Computed values

## AgBiCl4 (silver bismuth chloride), isolated sheet, +2% uniaxial strain along a shortest lattice vector
DFT (PBEsol) results
energy relative to the unstrained cell: 1.250 meV/atom
uniaxial stress, positive in tension: 0.475 N/m

## Hf3Zr2C5 (hafnium zirconium carbide) (C2/m), +0.8% uniaxial strain along [001]
DFT (PBE) results
volume: 12.8 Å³ per atom

## Al4Te2SeS (P3m1)
SevenNet-l3i5+D3(BJ) (machine-learned potential) results
formation energy: -0.48 eV per atom

## W3TlO9 (P6mm), -3.6% biaxial strain in the (10-10) plane
PET-OMat-S (machine-learned potential) results
volume: 13.8 Å³ per atom

## Mg2Zn3Se5 (R3m)
DFT (PBEsol) results
hole mass (harmonic mean over directions): 0.337 m_e

## GeSi3 (Pmm2), at 4 GPa
DFT (r2SCAN) results
volume: 19.9 Å³ per atom

## PtIrGeSi (Pmn21)
WC results
density of states within about 0.2 eV of the Fermi level: 0.151 states/eV per atom

## Ge2CO2 (I-4m2)
DFT (LDA) results
elastic constant C13: 53.01 GPa
elastic constant C33: 62.15 GPa
elastic constant C44: 47.24 GPa